Calculations on RhKGeS4 [Imma] with DFT-HSE06 (remark: doubtful) yield a hole effective mass (harmonic mean over directions) of 1.484 m0.

With rev-vdW-DF2, we obtain for AlGaSe2 [P-6m2] ((0001) biaxial strain, ε = -2%) a hole effective mass (harmonic mean over directions) of 0.341 m0, a 50th-percentile optical transition energy of 4.728 eV, a strain energy per atom of 7.388 meV per atom and an average in-plane stress (tensile positive) of -2.356 GPa.

Calculations on B4NP2As [Pmm2] with mBEEF yield a hole effective mass (harmonic mean over directions) of 0.304 m0.

Calculations on InSbSe [Cm] with TM yield a hole effective mass (harmonic mean over directions) of 0.590 m0.

Calculations on NbBi2LiSe6 [C2/m] with DFT-r2SCAN yield a hole effective mass (harmonic mean over directions) of 0.387 m0.

With DFT-r2SCAN, we obtain for Al4Ga2InSc3Sb10 [C2] a hole effective mass (harmonic mean over directions) of 0.653 m0.

Calculations on BiAg3Rb2NaSb [R3m] with DFT-PBEsol yield a hole effective mass (harmonic mean over directions) of 1.036 m0, an elastic stiffness c11 of 26.09 GPa, an elastic stiffness c12 of 11.00 GPa, an elastic stiffness c13 of 3.87 GPa and an elastic stiffness c33 of 17.81 GPa.

With PBEsol+D3, we obtain for copper(I) hydride (CuH) [P63mc] (under biaxial strain of +2.4% in the (0001) plane, other dimensions fixed) a hole effective mass (harmonic mean over directions) of 0.453 m0.